hexagonal AgPbSi (space group P6_3/mmc, No. 194) by PET-MAD-S 1.6 (machine-learned potential) => minimum optical phonon frequency ω_min at the Γ point (imaginary modes negative) -30.19 cm^-1
rhombohedral TlGaPAs (space group R3m, No. 160) by DFT (PBEsol) => minimum optical phonon frequency ω_min at the Γ point (imaginary modes negative) 43.60 cm^-1
hcp elemental silver (space group P6_3/mmc, No. 194) by DFT (PBE) => minimum optical phonon frequency ω_min at the Γ point (imaginary modes negative) 62.83 cm^-1
orthorhombic InBPSb (space group Pmm2, No. 25) by PET-MAD-S 1.6 (machine-learned potential) => minimum optical phonon frequency ω_min at the Γ point (imaginary modes negative) 70.70 cm^-1
orthorhombic Pb3Sn3STe5 (space group Pmmm, No. 47) by PET-OMAD-S (machine-learned potential) => minimum optical phonon frequency ω_min at the Γ point (imaginary modes negative) -67.69 cm^-1
h-boron nitride, (0001) biaxial strain, ε = -0.5% by rev-vdW-DF2 => minimum optical phonon frequency ω_min at the Γ point (imaginary modes negative) 34.34 cm^-1
tetragonal Li2ClF (space group P4/mmm, No. 123), -1.5% [100] uniaxial strain by PET-OMAD-S (machine-learned potential) => minimum optical phonon frequency ω_min at the Γ point (imaginary modes negative) -265.1 cm^-1
wurtzite ZnO (space group P63mc) by SevenNet-l3i5+D3(BJ) (machine-learned potential) => minimum optical phonon frequency ω_min at the Γ point (imaginary modes negative) 88.26 cm^-1
rhombohedral MgCdSTe (space group R3m, No. 160), (11-20) biaxial strain, ε = -1% by DFT (PBE) => minimum optical phonon frequency ω_min at the Γ point (imaginary modes negative) 50.41 cm^-1
monoclinic Li4AgF5 (space group C2/m, No. 12) by PET-MAD-S 1.6+D3(BJ) (machine-learned potential) => minimum optical phonon frequency ω_min at the Γ point (imaginary modes negative) 71.37 cm^-1
tetragonal SiGe3 (space group P-4m2, No. 115), (001) in-plane biaxial strain of +3.6%, no out-of-plane cell relaxation by DFT (LDA) => minimum optical phonon frequency ω_min at the Γ point (imaginary modes negative) 94.66 cm^-1
monoclinic C5Ge3Si2 (space group Cm, No. 8) by PET-MAD-S 1.6 (machine-learned potential) => minimum optical phonon frequency ω_min at the Γ point (imaginary modes negative) 162.5 cm^-1
La2TiVO6 (space group Fm-3m) by MACE-MPA-0 (machine-learned potential) => minimum optical phonon frequency ω_min at the Γ point (imaginary modes negative) -223.5 cm^-1
rhombohedral GaAl3O6 (space group R3, No. 146) by DFT (PBEsol) => minimum optical phonon frequency ω_min at the Γ point (imaginary modes negative) 213.6 cm^-1, average high-frequency dielectric constant 3.519, n_∞ (orientational average) 1.876, birefringence Δn (n_e − n_o) -0.016
LiInO2 (space group Cmmm) by SevenNet-l3i5 (machine-learned potential) => minimum optical phonon frequency ω_min at the Γ point (imaginary modes negative) 56.28 cm^-1
BaPbZrNbO6 (space group Pmm2) by SevenNet-l3i5 (machine-learned potential) => minimum optical phonon frequency ω_min at the Γ point (imaginary modes negative) -65.75 cm^-1
Hf2Ta3C5 (space group R-3m) by PET-OMat-S (machine-learned potential) => minimum optical phonon frequency ω_min at the Γ point (imaginary modes negative) 81.19 cm^-1
tetragonal SbGa4As5 (space group I-4, No. 82) by PET-OMat-S+D3(BJ) (machine-learned potential) => minimum optical phonon frequency ω_min at the Γ point (imaginary modes negative) 61.12 cm^-1
trigonal Ga2AlP3 (space group P3m1, No. 156), (0001) biaxial strain, ε = -1.2% by MACE-MPA-0+D3(BJ) (machine-learned potential) => minimum optical phonon frequency ω_min at the Γ point (imaginary modes negative) 47.47 cm^-1
orthorhombic B8N6PAs (space group Pmm2, No. 25) by PBE+D3(BJ) => minimum optical phonon frequency ω_min at the Γ point (imaginary modes negative) -220.0 cm^-1
WZ indium(III) phosphide by DFT (LDA) => minimum optical phonon frequency ω_min at the Γ point (imaginary modes negative) 51.65 cm^-1
In2GaAlO6 (space group Cm) by DFT (PBEsol) => minimum optical phonon frequency ω_min at the Γ point (imaginary modes negative) 40.71 cm^-1, average high-frequency dielectric constant 4.430, n_∞ (orientational average) 2.105
β-MoGe2 (space group I4/mmm), +0.5% biaxial strain in the (001) plane by DFT (PBEsol) => minimum optical phonon frequency ω_min at the Γ point (imaginary modes negative) 190.4 cm^-1
Se (space group P3121), +4.5% biaxial strain in the (0001) plane by PBE+D3(BJ) => minimum optical phonon frequency ω_min at the Γ point (imaginary modes negative) 113.4 cm^-1